Calculated properties

Crystal, Symmetry, Functional, ion-clamped dielectric constant (r²SCAN)
tetragonal RbAuF₂, I4/mcm, r²SCAN, 3.13